According to MACE-MPA-0 (machine-learned potential), orthorhombic GeSi$_3$C$_3$Sn (Pmm2) has a formation energy of 0.2 eV per atom.